Simulation summary

| Formula | Symmetry | System | Theory | Result |
|---|---|---|---|---|
| CuCoPtNi | Pmmm | - | PET-OMat-S (machine-learned potential) | volume 12.4 Å³ per atom |
| GeBiSbTe₄ | - | sheet, +1.5% uniaxial strain along the shortest lattice vector | GGA-PBE | E_strained − E_unstrained 1.181 meV per atom; uniaxial membrane stress (negative in compression) 1.173 N/m |